ωB97M-V/SMD//B3LYP-D4 with no outer waters run on aqueous [RuF5(OH)]²⁻, octahedral, triplet finished: lowest Wiberg bond order from Ru to F = 0.37, highest Wiberg bond order from Ru to F = 0.53, Wiberg bond order from Ru to hydroxide = 0.67
ωB97M-V/SMD//B3LYP-D4 with no outer waters run on aqueous-phase [RuOF5]−, octahedral, singlet (remark: a closed shell was kept, though an open one is lower) finished: lowest Wiberg bond order from Ru to F = 0.47, highest Wiberg bond order from Ru to F = 0.50, Wiberg bond order from Ru to oxo = 1.98
ωB97M-V/SMD//B3LYP-D4 with no outer waters run on aqueous-phase [RuF3(OH)2(H2O)]−, octahedral, triplet finished: lowest Wiberg bond order from Ru to F = 0.37, highest Wiberg bond order from Ru to F = 0.52, lowest Wiberg bond order from Ru to hydroxide = 0.67, highest Wiberg bond order from Ru to hydroxide = 0.75, Wiberg bond order from Ru to water = 0.25
ωB97M-V/SMD//B3LYP-D4 with no outer waters run on [RuF4(H2O)2] in water, octahedral, triplet finished: lowest Wiberg bond order from Ru to F = 0.54, highest Wiberg bond order from Ru to F = 0.61, Wiberg bond order from Ru to water = 0.34
ωB97M-V/SMD//B3LYP-D4 with no outer waters run on aqueous species RuF6³⁻, octahedral, doublet finished: lowest Wiberg bond order from Ru to F = 0.37, highest Wiberg bond order from Ru to F = 0.38
ωB97M-V/SMD//B3LYP-D4 with no outer waters run on [RuF2(OH)4]²⁻(aq), octahedral, triplet finished: lowest Wiberg bond order from Ru to F = 0.35, highest Wiberg bond order from Ru to F = 0.41, lowest Wiberg bond order from Ru to hydroxide = 0.53, highest Wiberg bond order from Ru to hydroxide = 0.65
ωB97M-V/SMD//B3LYP-D4 with no outer waters run on aqueous [RuF3(H2O)3]⁺, octahedral, triplet finished: lowest Wiberg bond order from Ru to F = 0.56, highest Wiberg bond order from Ru to F = 0.65, lowest Wiberg bond order from Ru to water = 0.35, highest Wiberg bond order from Ru to water = 0.40
ωB97M-V/SMD//B3LYP-D4 with no outer waters run on [RuF3(H2O)3] in water, octahedral, doublet finished: lowest Wiberg bond order from Ru to F = 0.45, highest Wiberg bond order from Ru to F = 0.50, Wiberg bond order from Ru to water = 0.31